First-principles data

We ran r2SCAN+U+rVV10 on Sn₂FeF₆ (space group P1̄) and found that its Fe root mean square displacement (1D RMSD) at 298 K is 0.121 angstrom, its Sn root mean square displacement (1D RMSD) at 298 K is 0.123 angstrom and its F root mean square displacement (1D RMSD) at 298 K is 0.139 angstrom. When CoEu₂BaO₅ (space group Immm) is calculated with r2SCAN+U, the average QTAIM atomic volume of Ba is 23.4 Å³, the average QTAIM atomic volume of Eu is 15.3 Å³, the average QTAIM atomic volume of Co is 8.5 Å³ and the average QTAIM atomic volume of O is 13.3 Å³. We ran r2SCAN with HSE06 band edges on V_Nb in B-Nb₂O₅ (space group C2/c) (at the allowed chemical potentials that minimize its formation energy) and found that its defect formation energy E^f for a mid-gap Fermi level is 6.07 eV. When Ta2NiS5 (space group Cmcm) is calculated with HSE06 + spin-orbit coupling, the thermopower S (undoped, a direction, 600 K) is 1 μV/K. We ran r2SCAN on Na₃B₃O₇H₂ (space group Pnma) (at a temperature of 300 K) and found that its lattice thermal conductivity is 2.2 W/mK, its phonon thermal conductivity of the isotopically pure crystal is 2.2 W/mK, its polycrystalline lattice thermal conductivity (100 nm grain size) is 1.9 W/mK, its lattice thermal diffusivity αL is 0.93 mm²/s and its anharmonic phonon line width in % of frequency (heat-capacity-weighted average) is 2.9. We ran r2SCAN on the random-alloy phase of CuFe₀.₇₅Ga₀.₂₅S₂ (space group I4̄2d) and found that its mixing energy is 5.1 meV per atom, its Ω (regular solution model) is 0.109 eV per shared site and its net spin magnetic moment per atom is 0.00 Bohr magnetons per atom. When Zr3Fe3GaGe2 (space group P-62m) is calculated with r2SCAN + spin-orbit coupling, the magnetic anisotropy constant K is 0.48 MJ/m³ and the MAE is 0.15 meV per magnetic atom. When Na₂KBO₃ (space group Pmmn) (at a temperature of 300 K) is calculated with r2SCAN, the percentage share of four-phonon interactions in the scattering of heat-conducting phonons is 17 and the coherences' conductivity κC as a percentage of total lattice thermal conductivity is 15. We ran r2SCAN on Sn₄Ga₃AuBa₂ (space group P4̄m2) and found that its electric field gradient (EFG) Vzz at gold nuclei is -6.62 ×10²¹ V/m² and its quadrupole asymmetry parameter for gold is 0.00. We ran r2SCAN + spin-orbit coupling on InPt₆Mo (space group P4/mmm) and found that its magnetic anisotropy constant K is 1.43 MJ/m³ and its MAE is 1.1 meV per magnetic atom. We ran r2SCAN on Na₆IrO₈ (space group P1̄) and found that its electric field gradient (EFG) Vzz at iridium nuclei is -14.0 ×10²¹ V/m², its quadrupole asymmetry parameter for iridium is 0.22, its magnitude of e²qQ/h at the Ir site is 276 MHz and its maximum iridium nuclear quadrupole resonance (NQR) frequency is 139 MHz. We ran r2SCAN + spin-orbit coupling on WNi2Rh3 (space group Cmmm) and found that its magnetic anisotropy constant K is 0.29 MJ/m³, its MAE is 0.070 meV per magnetic atom, its magnetocrystalline anisotropy field μ₀H_A is 2.8 T, its hardness parameter κ is 2.31 and its theoretical maximum energy product is 13 kJ/m³. When La_Ba in BaSi₂O₂N₂ (space group Pbcn) (at the allowed chemical potentials that minimize its formation energy) is calculated with r2SCAN with HSE06 band edges (remark: further charges may be stable), the defect formation energy E^f for a mid-gap Fermi level is -0.30 eV. We ran r2SCAN with HSE06 band edges on Sr_Ag in chalcopyrite AlAgS₂ (at the allowed chemical potentials that minimize its formation energy) (remark: further charges may be stable) and found that its formation energy at the VBM for charge state -1 is 6.76 eV. When P63/m Si3N4(11-20) on P212121 BaGeO3(001) is calculated with r2SCAN+rVV10, the interface dipole Δ is 2.87 eV. When BaIr2Al5 (space group Immm) is calculated with r2SCAN, the electric field gradient (EFG) Vzz at iridium nuclei is 6.57 ×10²¹ V/m² and the quadrupole asymmetry parameter for iridium is 0.21. When Zn₆AgPtSr₂ (space group C2/m) is calculated with r2SCAN, the quadrupole asymmetry parameter for silver is 0.10. When YCBr (space group C2/m) is calculated with r2SCAN+rVV10, the light transmittance τv of a 10 nm layer is 83 %. When Au₂Ag (space group Immm) is calculated with r2SCAN, the electric field gradient (EFG) Vzz at gold nuclei is -2.53 ×10²¹ V/m², the quadrupole asymmetry parameter for gold is 0.57, the magnitude of e²qQ/h at the Au site is 33.5 MHz and the maximum gold nuclear quadrupole resonance (NQR) frequency is 17.7 MHz. When PtHfMg (space group Pnma) is calculated with r2SCAN, the magnitude of e²qQ/h at the Hf site is 537 MHz, the maximum hafnium nuclear quadrupole resonance (NQR) frequency is 115 MHz, the electric field gradient (EFG) Vzz at platinum nuclei is 15.2 ×10²¹ V/m² and the quadrupole asymmetry parameter for platinum is 0.63. When v_O in V₂Ca₂O₇ (space group C2/m) (Wyckoff 2c, x = 0, y = 0, z = 0.5) is calculated with DD-RSH-CAM (remark: further charges may be stable), the Ec − ε(+1/+2) is 2.52 eV and the Ec − ε(0/+1) is 0.22 eV. When V8CrMn2 (space group C2/m) is calculated with r2SCAN + spin-orbit coupling, the magnetic anisotropy constant K is 0.084 MJ/m³ and the MAE is 0.0093 meV per magnetic atom. We ran r2SCAN on CoFeSi (space group P3̄m1) and found that its E_f is -0.35 eV/atom. When Geᵢ in α-GeTe (space group R3m) is calculated with HSE06, the ε(0/+2) − Ev is 0.23 eV, the Ec − ε(0/+2) is 0.50 eV, the ε(−1/0) − Ev is 0.57 eV and the Ec − ε(−1/0) is 0.15 eV. When Rb4NaHg3F12 (space group Im-3m) is calculated with r2SCAN, the electric field gradient (EFG) Vzz at mercury nuclei is -10.1 ×10²¹ V/m². Experiment gives Cu3BiS3 (P212121) an optical gap of 1.45 eV (approximate value). When Cu₃BiS₃ (space group P2₁2₁2₁) (geometry optimized with r2SCAN) is calculated with G0W0@PBE, the computed energy gap is 1.60 eV. When NbLuO₄ (space group P2/c) is calculated with r2SCAN, the polaronic electron mass is 7.4 m_0 and the polaron-renormalized hole effective mass is 5.2 m_0. We ran r2SCAN+rVV10 with HSE06 band edges on orthorhombic Cd₂GeAs₄(100) on a trigonal SnSe₂(0001) substrate and found that its VBO (Cd₂GeAs₄ − SnSe₂) is 0.71 eV and its CBO (Cd₂GeAs₄ − SnSe₂) is 0.19 eV. We ran HSE06 on electrons in PrZn3P3 (space group P63/mmc) and found that its thermoelectric power at 600 K and a carrier density of 1e+18 cm⁻³ is -323 μV/K, its thermoelectric power at 600 K and a carrier density of 1e+19 cm⁻³ is -407 μV/K, its thermoelectric power at 600 K and a carrier density of 1e+20 cm⁻³ is -226 μV/K and its thermoelectric power at 600 K and a carrier density of 1e+21 cm⁻³ is -75 μV/K. When tetragonal MgGeP₂(001) on a tetragonal AlInP₂(001) [zincblende (100)] substrate, fit 2 is calculated with r2SCAN+rVV10 with HSE06 band edges (remark: not checked against measurements), the VBO (MgGeP₂ − AlInP₂) is 0.00 eV and the CBO (MgGeP₂ − AlInP₂) is -0.10 eV. When ZrSe2 (space group P63mc) is calculated with r2SCAN + spin-orbit coupling (remark: The undoped crystal's own electrons and holes change the coefficient by 10 μV/K or more up to 10¹⁸ per cm³ at 600 K and up to 10¹⁹ at 900 K, and the second set's often at heavier doping and lower temperature too. Those values hang on the gap, and on giving electrons and holes the same relaxation time. r2SCAN usually makes a gap too narrow. HSE06 gives these bands a gap of 0.92 eV), the intrinsic electron or hole concentration at 300 K is 3.9e+14 per cm³. We ran r2SCAN on IrRuNi₂ (space group Cm) and found that its magnitude of e²qQ/h at the Ir site is 169 MHz and its maximum iridium nuclear quadrupole resonance (NQR) frequency is 86.9 MHz.